DFT results

At the HSE level, ordered Ga0.8Al0.2As0.4Sb0.6 (space group Cm) shows a theoretical widest band gap in the vicinity of the Fermi level of 1.018 eV and a theoretical occupied-unoccupied gap of 1.018 eV.
According to HISS, AlPt3Fe2 (space group Cmmm) has a theoretical electronic band gap of 0.00 eV.
According to r2SCAN+D3(BJ)-ATM+SOC, Mo2V6Nb (space group C2/m) has a mean atomic volume of 14.2 Å^3/atom.
According to HSE12s, a substitutional iridium impurity at the rhodium site (site 2 of 2) in Rh2SrP2 (space group P3_221) (1 in every 12 substituted) has a theoretical widest band gap in the vicinity of the Fermi level of 0.510 eV and a theoretical occupied-unoccupied gap of 0.510 eV.
At the PET-MAD-S 1.6 (machine-learned potential) level, a neutral Sr vacancy in Sr8Rh5 (space group Pm-3m) (26-atom cell, Sr-rich) shows a formation energy E_f of 1.83 eV.
According to HISS, the (010) surface of RbGeF2Cl (space group P21/m) (15.0 Å film) (remark: doubtful: it includes the strain energy of another functional's geometry) has an E_surf of 0.12 J/m2.
At the r²SCAN level, Hf2Cr2C3 (space group C2/m) shows a density of states N(E) averaged over approximately EF ± 0.2 eV of 0.567 states/eV per atom, a GH of 147.0 GPa, a Young's modulus (Voigt–Reuss–Hill average) of 363.1 GPa, a Poisson's ratio (Voigt–Reuss–Hill average) of 0.235, a longitudinal wave speed cL in a polycrystal of 6.450 km s⁻¹ and a transverse sound velocity vt of the polycrystalline aggregate of 3.797 km s⁻¹.
At the EAM (force field) level, Co10NiPtAl4 (space group Imm2) shows a transverse sound velocity vt of the polycrystalline aggregate of 2.345 km s⁻¹ and an elastic Debye temperature θD of 340.0 K.
At the r²SCAN level, a substitutional iodine impurity at the tellurium site (site 2 of 2) in a sheet of ordered MoS1.4Se0.2Te0.4 (x_I = 16.7%) (remark: doubtful) shows an ionization energy of 4.62 eV.
At the GGA-PBEsol level, a (11-20) thin film of PdBa2Ge (thickness t ≈ 9 Å (ordered-cell indices), Pt substitution at the outermost Pd sites) shows a WF of 2.66 eV.
At the MS-PBEl level, a two-dimensional structure of titanium(I) fluoride (space group R-3m) (4-layer) shows a density of states N(E) averaged over approximately EF ± 0.2 eV of 0.325 states/eV per atom.
According to LDA (VWN), Ta2Ti (110) (space group I4/mmm) (t_film = 13.9 Å) has a theoretical electronic band gap of 0.00 eV.
At the r²SCAN level, Ca3Zn9In2Ga (space group Fmm2) shows a density of states N(E) averaged over approximately EF ± 0.4 eV of 0.391 states/eV per atom.
At the SevenNet-0 (machine-learned potential) level, a substitutional platinum impurity at the gallium site in GaCo2Fe (space group Fm-3m) (1 in every 8 substituted) shows an energy of substitution of 0.87 eV.
At the r2SCAN-L level, In2Ag4B2PSe7 (space group P1) (middle pair) (remark: doubtful: it includes the strain energy of another functional's geometry) shows an E(pair) − E(isolated defects) of -0.162 eV.
According to HSEsol, Ti3Hf3TeS5Se6 (space group P3) (two widely spaced dopants) (remark: doubtful: it includes the strain energy of another functional's geometry) has an E(pair) − E(isolated defects) of -0.499 eV.